Calculated properties

## In-doped a-Ti0.50Si0.50/Si contact sample 15 (dopant on Si site 4, layer 2, coordination: 1 Ti + 4 Si)
HSE06+SOC results
segregation energy relative to the bulk: -1.33 eV
electron Schottky barrier shift Δφ_Bn: 0.122 eV

## phosphorus dopant replacing silicon at site 2 of atomic plane 2 (coordinated by 4 Si) at the interface between silicon and amorphous Ni0.50Si0.50, sample 2
HSE06 (VASP, unrelaxed, k points: 2) results
segregation energy relative to the bulk: -0.75 eV
electron Schottky barrier shift Δφ_Bn: -0.554 eV

## sample 1 of the Si/amorphous Ti0.50Si0.50 junction with Si replaced by As at site 8 of the film (neighbour shell of 7 Ti and 1 Si)
r2SCAN (our DFT code, on VASP's structure) results
segregation energy relative to the bulk: -1.15 eV
electron Schottky barrier shift Δφ_Bn: 0.006 eV

## amorphous Ti0.50(Si,Ge)0.50 contact to Si0.5Ge0.5 with P replacing Ge at film site 6 (neighbors: 5 Ti + 2 Si, sample 6)
HSE06+SOC results
segregation energy relative to the bulk: -1.34 eV
electron Schottky barrier shift Δφ_Bn: -0.018 eV

## Ga for Si in plane 2 (site 2, with 1 Ti, 2 Ge and 2 Si as neighbours) at a contact of amorphous Ti0.50(Si,Ge)0.50 on Si0.5Ge0.5, sample 2
r2SCAN (our DFT code, unrelaxed, k points: 4) results
segregation energy relative to the bulk: -0.63 eV
electron Schottky barrier shift Δφ_Bn: 0.216 eV

## wide model 9 of the a-Ti0.50(Si,Ge)0.50/Si0.5Ge0.5 interface with C_Ge in plane 3 (site 5, first shell of 2 Ge and 2 Si)
HSE06+SOC results
segregation energy relative to the bulk: -0.23 eV
electron Schottky barrier shift Δφ_Bn: -0.035 eV

## S for Si in plane 1 (site 3, with 6 Ti and 2 Si as neighbours) at a contact of amorphous Ti0.50Si0.50 on Si, sample 11
HSE06+SOC results
segregation energy relative to the bulk: -2.87 eV
electron Schottky barrier shift Δφ_Bn: 0.169 eV

## Se for Si in the film (site 1, with 3 Ti and 3 Si as neighbours) at a contact of amorphous Ti0.50Si0.50 on Si, sample 13
HSE06+SOC results
segregation energy relative to the bulk: -2.55 eV
electron Schottky barrier shift Δφ_Bn: -0.074 eV

## boron dopant replacing silicon at site 1 of atomic plane 3 (coordinated by 4 Si) at the interface between silicon and amorphous Ti0.50Si0.50, sample 13
HSE06+SOC results
segregation energy relative to the bulk: -0.92 eV
electron Schottky barrier shift Δφ_Bn: 0.472 eV

## Al for Ge in plane 1 (site 2, with 3 Ti, 2 Ge and 1 Si as neighbours) at a contact of amorphous Ti0.50(Si,Ge)0.50 on Si0.5Ge0.5, sample 10
r2SCAN (our DFT code, unrelaxed, k points: 2) results
segregation energy relative to the bulk: -0.17 eV
electron Schottky barrier shift Δφ_Bn: 0.127 eV

## Sb-doped a-Pt0.50Si0.50/Si contact sample 2 (dopant on Si site 1, layer 1, coordination: 2 Pt + 2 Si)
HSE06+SOC results
segregation energy relative to the bulk: -1.01 eV
electron Schottky barrier shift Δφ_Bn: -0.158 eV

## C for Si in the film (site 12, with 8 Ti and 1 Si as neighbours) at a contact of amorphous Ti0.50Si0.50 on Si, sample 18
HSE06+SOC results
segregation energy relative to the bulk: 0.49 eV
electron Schottky barrier shift Δφ_Bn: 0.022 eV

## sample 6 of the Si/amorphous Ti0.50Si0.50 junction with Si replaced by Ga at site 1 of the film (neighbour shell of 2 Ti and 4 Si)
r2SCAN (our DFT code, unrelaxed, k points: 2) results
segregation energy relative to the bulk: -0.73 eV
electron Schottky barrier shift Δφ_Bn: 0.123 eV

## Sn for Si in the film (site 22, with 8 Ti and 2 Si as neighbours) at a contact of amorphous Ti0.50Si0.50 on Si, wide sample 4
HSE06+SOC results
segregation energy relative to the bulk: 0.58 eV
electron Schottky barrier shift Δφ_Bn: -0.009 eV

## antimony dopant replacing silicon at site 1 of atomic plane 1 (coordinated by 4 Si) at the interface between silicon and amorphous Ti0.50Si0.50, sample 20
r2SCAN (VASP, unrelaxed, spin orbit: False) results
segregation energy relative to the bulk: -0.57 eV
electron Schottky barrier shift Δφ_Bn: -0.430 eV

## substitutional As on Si site 1 (4 Si neighbors) in layer 3 of the a-Ti0.50(Si,Ge)0.50/Si0.5Ge0.5 contact (sample 23)
r2SCAN (our DFT code, on VASP's structure) results
segregation energy relative to the bulk: -0.59 eV
electron Schottky barrier shift Δφ_Bn: -0.640 eV